First-principles data

At the r²SCAN+rVV10 level, the ligand transfer F* + GaCl3 → Cl* + GaFCl2, which hands Cl to a top Zr atom (originally bonded to 6 F) on β-ZrF4(-111) slab (periodic surface cell, 1.80 nm² in area) shows a Cl-Zr distance at the transition state (a bond that the reaction forms) of 2.44 Å, a Ga-F distance at the transition state (a bond that the reaction forms) of 1.87 Å, a Ga-Cl distance at the transition state (a bond that the reaction breaks) of 2.93 Å, a F-Zr distance at the transition state (a bond that the reaction breaks) of 2.15 Å and a lower bound on the transition state's imaginary frequency of 61 cm-1.